Computed values

| crystal | space group | case | method | result |
|---|---|---|---|---|
| TiTa₂V₃N₆ | #156 | - | HSE06 | atomic volume 9 Å3/atom |
| CaLi₂As₂ | #164 | in the unit cell of CaCu₂As₂ | BEEF-vdW | density of states within about 0.2 eV of the Fermi energy 0.853 states/eV per atom |
| K2Na2Mg3ZnP4 | Fmm2 | - | r²SCAN | relative permittivity εr (electronic contribution, averaged over directions) 6.137; directionally averaged long-wavelength refractive index 2.477 |
| HgZnTe₂ | #115 | (001) biaxial strain, ε = -3% | PET-OMat-S (machine-learned potential) | ΔE vs. the undeformed cell 8.659 meV atom⁻¹; average in-plane normal stress (+ tensile, − compressive) -1.435 GPa |